[r2SCAN+rVV10] cubic platinum disulphide (PtS2) [Fd-3m]: density = 7.04 g/cm³, energy above competing phases = 12 meV/atom, cohesive energy = 4.52 eV/atom; vs experimental value: PtS2 (P-3m1): cohesive energy 4.25 eV per atom (heats of formation); PtS2 (hexagonal, P-3m1): density 7.85 g/cm³ (298 K)
[r2SCAN+rVV10] tetragonal ordered Mg0.25Zn0.75Se [I-42m]: density = 4.77 g/cm³, energy above competing phases = 16 meV/atom, cohesive energy = 3.17 eV/atom
[r2SCAN] tetragonal MoReSi2 [P4mm]: density = 10.35 g/cm³, energy above competing phases = 32 meV/atom, cohesive energy = 5.94 eV/atom, states at Fermi level = 0.28 per eV per atom
[r2SCAN+U] tetragonal NaPb2Zn2V3O12 [I4_1/acd]: density = 5.89 g/cm³, energy above competing phases = -10 meV/atom